{"compound": "Ba3Mn4Zn4As4Te5", "space_group": "P42/mmc, no. 131", "method": "r²SCAN+rVV10", "net magnetic moment μ [Bohr magnetons per atom]": 0.00}